When the (101̄1) surface plane of TiP [P6₃/mmc, #194] is calculated with r2SCAN+rVV10, the surface energy is 1.9 J/m2.
When the (100) surface plane of AgCuZnGeTe₄ [I4̄, #82] is calculated with r2SCAN, the surface energy is 0.5 J/m2.
When the (001) surface of LiTa3O8 [P21/c] is calculated with r2SCAN, the surface energy is 0.9 J/m2.
When the (201) surface of HoRhO3 [Pnma] is calculated with r2SCAN, the surface energy is 1.9 J/m2.
We ran r2SCAN on the (112̄0) surface plane of Nb₂Be₁₇ [R3̄m, #166] and found that its surface energy is 2.7 J/m2.
We ran r2SCAN+rVV10 on the (110) surface of LiAlGeS4 [I-4] and found that its surface energy is 0.8 J/m2.
When the (311̄) surface plane of Tm₅Te₈ [C2/m, #12] is calculated with r2SCAN+rVV10, the surface energy is 0.5 J/m2.
When the (110) surface plane of Mg₈Pd₄₀Sb₇P [I4/mmm, #139] is calculated with r2SCAN, the surface energy is 1.4 J/m2.